With r2SCAN+rVV10, we obtain for the ligand transfer F* + AlH(CH3)2 → H* + AlF(CH3)2, which hands H to a top Si atom (originally bonded to 3 O and 1 F) on am-SiO2 with 4.1 F per nm² of surface (surface unit cell of 1.45 nm²) (remark: one patch of a glass that a learned potential made; the surface is metastable, as it has a lower form) a H-Si distance at the transition state (a bond that the reaction forms) of 1.62 Å, a Al-F distance at the transition state (a bond that the reaction forms) of 1.83 Å, a Al-H distance at the transition state (a bond that the reaction breaks) of 1.76 Å, a F-Si distance at the transition state (a bond that the reaction breaks) of 1.82 Å and a lower bound on the transition state's imaginary frequency of 38 cm-1.